LiRuTeO₆ [P4₂nm] was studied in r²SCAN + spin-orbit coupling, where its orbital moments (spins along c, Ru) equals -0.017 μB and its orbital moments (spins along a, Ru) equals -0.018 μB.
Within r²SCAN + spin-orbit coupling, Y₂Co₂Si [C2/c] is found to have an orbital moments (spins along [1 0 −1], Y) of -0.003 μB, an orbital moments (spins along [1 0 −1], Co) of 0.051 μB, an orbital moments (spins along [0.73 0 1], Y) of -0.007 μB and an orbital moments (spins along [0.73 0 1], Co) of 0.053 μB.
Ni₄PtCu [Cmmm] was studied in r²SCAN + spin-orbit coupling, where its orbital moments (spins along c, Cu) equals -0.001 μB and its orbital moments (spins along a, Cu) equals -0.002 μB.
Within r²SCAN + spin-orbit coupling, MnCoZn₂ [I4/mmm] is found to have an orbital moments (spins along c, Mn) of 0.018 μB and an orbital moments (spins along a, Mn) of 0.013 μB.